Computed values

Zn2InSb2 (P-3m1) | MACE-MPA-0 (machine-learned potential) | lowest Γ-point phonon frequency excluding acoustic modes (imaginary reported as negative) 37.31 cm-1
Rh2CuAl3 (P4/mmm) | SevenNet-l3i5 (machine-learned potential) | lowest Γ-point phonon frequency excluding acoustic modes (imaginary reported as negative) 89.31 cm-1
CuGe2P3 (Cc) | PET-MAD-S 1.6 (machine-learned potential) | lowest Γ-point phonon frequency excluding acoustic modes (imaginary reported as negative) 72.70 cm-1
Co2SeS (P-3m1) | MACE-MPA-0 (machine-learned potential) | lowest Γ-point phonon frequency excluding acoustic modes (imaginary reported as negative) -64.19 cm-1
RbCN (Pmmn) | MACE-MPA-0 (machine-learned potential) | lowest Γ-point phonon frequency excluding acoustic modes (imaginary reported as negative) 40.50 cm-1
Na2SrSe2 (P-3m1) | DFT-PBEsol | lowest Γ-point phonon frequency excluding acoustic modes (imaginary reported as negative) 90.57 cm-1 | relative permittivity εr (electronic contribution, averaged over directions) 4.547 | directionally averaged long-wavelength refractive index 2.132 | extraordinary minus ordinary refractive index -0.034
LiTaRuSi (F-43m) | DFT (r2SCAN) | lowest Γ-point phonon frequency excluding acoustic modes (imaginary reported as negative) 207.6 cm-1
potassium oxide (P42/mnm) | MACE-MPA-0 (machine-learned potential) | lowest Γ-point phonon frequency excluding acoustic modes (imaginary reported as negative) 43.77 cm-1